First-principles data

| Compound | Space group | System | Method | Remark | Result | measured |
|---|---|---|---|---|---|---|
| tetragonal GaCuMg₂S₄ | I-42m, No. 121 | P_S center, 1 out of 16 | LDA | - | calculated widest gap near the Fermi level 1.196 eV; calculated gap between filled and empty levels 0.000 eV | - |
| monoclinic AgNCO | P2₁/m, No. 11 | Bi_C center, 1 out of 8 | HSE06 | doubtful | calculated widest gap near the Fermi level 1.945 eV | - |
| monoclinic TiHfGe₂O₈ | Pm, No. 6 | N_O center (site 7 of 8), 1 out of 32 | DD-PBE0 | - | calculated widest gap near the Fermi level 3.657 eV; calculated gap between filled and empty levels 3.657 eV; net spin moment of the cell 1 μB; largest spin moment on one atom 0.725 μB | - |
| PbSnSSe | Pm | - | HSE06 | - | calculated widest gap near the Fermi level 1.046 eV; calculated gap between filled and empty levels 1.046 eV | - |
| rhombohedral In₇P₃As₄ | R3, No. 146 | Te_As center (site 2 of 2), 1 out of 8 | HSE06 | - | calculated widest gap near the Fermi level 0.620 eV; calculated gap between filled and empty levels 0.000 eV | - |
| WMoS2Te2 | - | neutral W vacancy in a sheet, 36-atom cell | HSE12s | doubtful | calculated widest gap near the Fermi level 0.451 eV | - |
| triclinic NiNa₄TeO₆ | P-1, No. 2 | - | r2SCANh | - | calculated widest gap near the Fermi level 3.479 eV; calculated gap between filled and empty levels 3.479 eV; largest spin moment on one atom 1.694 μB | - |
| ferroelectric alpha-potassium tetrabromozincate | - | neutral V_Br center (site 4 of 4), 28 atoms/cell | HSE06 | - | calculated widest gap near the Fermi level 2.623 eV; calculated gap between filled and empty levels 1.524 eV; net spin moment of the cell 1 μB; largest spin moment on one atom 0.255 μB | - |
| trigonal Ga₄In₂P₅As | P3m1, No. 156 | Cd_Ga center (site 2 of 4), 1 out of 16 | optB88-vdW | - | calculated widest gap near the Fermi level 0.670 eV; calculated gap between filled and empty levels 0.000 eV | - |
| orthorhombic Ag₂LiRbBr₄ | I222, No. 23 | neutral Ag_Rb center, 32 atoms/cell | HISS | - | calculated widest gap near the Fermi level 3.167 eV; calculated gap between filled and empty levels 3.167 eV | - |
| delafossite YCuO2 | R-3m | - | DD-r2SCANH | - | calculated widest gap near the Fermi level 4.572 eV; calculated gap between filled and empty levels 4.572 eV | YCuO2 (phase not stated): optical gap = 3.5 eV |
| tetragonal AuSr₈As₅ | I-4, No. 82 | Ba_Sr center (site 2 of 2), 1 out of 16 | r2SCAN0 | - | calculated widest gap near the Fermi level 2.262 eV; calculated gap between filled and empty levels 2.262 eV | - |